formula & system & method & shortest In(adsorbate)-Re(surface) bond length [Å] \\
\hline
In(CH3)3 adsorbate on the bare Re(0001) surface & coverage 0.95 per nm², reacted: split into InCH3 (on Re) and 2 × CH3 (on Re), 2 In-C bonds opened & vdW-DF2 & 2.91 \\